DFT results

SiH4* → SiH3* + H* on acac-precovered Mo(321) (1.8 acac/nm²), 1.67 nm² cell, acac: acetylacetonate
functional: rev-vdW-DF2
remark: the layer has a lower arrangement that the search missed
r(Si···H) of the scissile bond in the transition structure: 1.97 Å
absolute value of the transition-state imaginary frequency, frozen slab: 130 cm-1
net adsorbate charge at the transition state from Bader analysis: -0.88 e
ΔE_ZPE‡ for the forward reaction: -0.03 eV

SiH2Cl2* dissociation into SiHCl2* and H* on the Si-terminated (112) surface of tetragonal WSi2 with 6.4 preadsorbed Br atoms per nm², slab area 1.24 × 10⁻¹⁴ cm² per cell
functional: rev-vdW-DF2
remark: the layer has a lower arrangement that the search missed; the barrier may be too high, as the path starts above the reactants' lowest state; the surface itself rearranges; the layer rearranges into a higher form than its reference, and a lower one may exist
r(Si···H) of the scissile bond in the transition structure: 1.73 Å
absolute value of the transition-state imaginary frequency, frozen slab: 423 cm-1
net adsorbate charge at the transition state from Bader analysis: -0.24 e
ΔE_ZPE‡ for the forward reaction: -0.09 eV

dissociation of adsorbed SiH3N(CH3)2 into adsorbed SiH2N(CH3)2 and H on N(CH3)2-precovered Co/Si-terminated CoSi(100) (3.4 N(CH3)2/nm²), slab area 1.17 × 10⁻¹⁴ cm² per cell
functional: rev-vdW-DF2
remark: the layer rearranges into a higher form than its reference, and a lower one may exist
r(Si···H) of the scissile bond in the transition structure: 2.20 Å
absolute value of the transition-state imaginary frequency, frozen slab: 375 cm-1
net adsorbate charge at the transition state from Bader analysis: -0.25 e
ΔE_ZPE‡ for the forward reaction: -0.05 eV

Si3H8* dissociation to SiH3SiH2SiH2* + H* on the (10-12) face of Si-terminated NbSi2 carrying 7.8 CH3O per nm², slab area 1.53 × 10⁻¹⁴ cm² per cell
functional: rev-vdW-DF2
remark: the barrier may be too high, as the path starts above the reactants' lowest state; the surface itself rearranges; the layer rearranges into a higher form than its reference, and a lower one may exist
r(Si···H) of the scissile bond in the transition structure: 1.65 Å
absolute value of the transition-state imaginary frequency, frozen slab: 207 cm-1
net adsorbate charge at the transition state from Bader analysis: -0.17 e
ΔE_ZPE‡ for the forward reaction: -0.04 eV

the reaction Si3H8* → SiH3SiHSiH3* + H* on Si-terminated Mo3Si(110) precovered with 8.9 Si per nm², 1.35 nm² cell
functional: rev-vdW-DF2
remark: the barrier may be too low, as DFT didn't follow the whole path
r(Si···H) of the scissile bond in the transition structure: 2.09 Å
absolute value of the transition-state imaginary frequency, frozen slab: 500 cm-1
net adsorbate charge at the transition state from Bader analysis: -0.36 e
ΔE_ZPE‡ for the forward reaction: -0.09 eV

the reaction SiH2I2* → SiHI2* + H* on Si-terminated C54-TiSi2(111) precovered with 3.7 N(CH3)2 per nm², 1.36 nm² cell
functional: rev-vdW-DF2
r(Si···H) of the scissile bond in the transition structure: 2.36 Å
absolute value of the transition-state imaginary frequency, frozen slab: 696 cm-1
net adsorbate charge at the transition state from Bader analysis: -0.91 e
ΔE_ZPE‡ for the forward reaction: -0.13 eV